Simulation summary

According to SG4, the (10-10) surface of Sc4RhCu2Ga [R-3m] (5.3 Å film) has a near-Fermi-level density of states (DOS, window half-width ≈ 0.2 eV) of 0.825 states/eV per atom.
According to PET-OMat-S (machine-learned potential), the point defect Ga_Al (next to 3 C) in Al6C3N2 [R-3m] (1 in every 24 substituted) has a substitution energy of 1.2 eV.
According to AM05, InPt4Pd4 [I4/mmm] has a calculated electronic band gap of 0.0 eV.
At the DFT-PBEsol level, the point defect In_Al in Al2GaY [P4/mmm] (1 in every 16 substituted) shows a substitution energy of 0.1 eV.
According to DFT-PBEsol, GaIrTiMg [F-43m] has a bulk modulus of 161 GPa.
According to TM, a sheet of TaW2S4Se2 (remark: doubtful) has an electron work function of 5.3 eV.
At the PBEsol+D3 level, LaCa2SbO6 (001) [P2_1/c] (slab thickness = 8.2 Å) (remark: doubtful: it includes the strain energy of another functional's geometry) shows a surface energy per unit area of 1.4 J/m^2.
At the r2SCAN+rVV10 level, Ni2RhNb (001) [Pmmn] (slab thickness = 9.2 Å) shows a surface energy per unit area of 3.0 J/m^2.
At the DFT-PBEsol level, the point defect Ge_Sb in Ru4SrSb12 [Im-3] (1 in every 24 substituted) shows a near-Fermi-level density of states (DOS, window half-width ≈ 0.4 eV) of 0.553 states/eV per atom.
At the DFT-r2SCAN level, the point defect Mo_Al in gamma AlTi (1 in every 16 substituted) shows an a of 2.837 Å, a unit-cell edge length c of 3.992 Å, a mean distance between the dopant and its 12 nearest neighbours of 2.789 Å and a relative variation of the volume per atom of 0.063 %.
At the DFT-r2SCAN level, the point defect S_Se (site 5 of 7) in ScY4Se7 [Cm] (1 in every 21 substituted) shows a substitution energy of -0.4 eV.
According to DFT-HSE06, the (100) surface of Rb2KTcO4 [I-4] (9.5 Å film) has an EA of 2.2 eV.